Simulation summary

formula	symmetry	case	functional	remark	result
Ba2OSe	Pmn2_1, No. 31	point defect O_Se	r²SCAN+rVV10 with HSE06 band edges	-	no. of unpaired e⁻ (charge +1) 1; no. of unpaired e⁻ (charge 0) 0.00
luzonite-type InGa3P4	P-43m, No. 215	point defect V_P	r²SCAN with HSE06 band edges	-	no. of unpaired e⁻ (charge +3) 0.00; no. of unpaired e⁻ (charge +1) 0.00; no. of unpaired e⁻ (charge 0) 1; no. of unpaired e⁻ (charge -1) 0.00; no. of unpaired e⁻ (charge -2) 1; no. of unpaired e⁻ (charge -3) 0.00
Ba2MgC6O6N6	R-3	Co on Mg's site	r²SCAN with HSE06 band edges	-	no. of unpaired e⁻ (charge 0) 3; no. of unpaired e⁻ (charge -1) 2
WMoS4	P-3m1, No. 164	point defect Fe_W	r²SCAN+rVV10 with HSE06 band edges	further charges may be stable	no. of unpaired e⁻ (charge +1) 1; no. of unpaired e⁻ (charge 0) 2; no. of unpaired e⁻ (charge -1) 3